First-principles data

## BaGd2PtO5 (P4/mbm)
HSE06 results
calculated E_gap: 3.97 eV

## SrGa2(SeO3)4 (P-1), spin-unpolarized
HSE06 results
calculated E_gap: 5.81 eV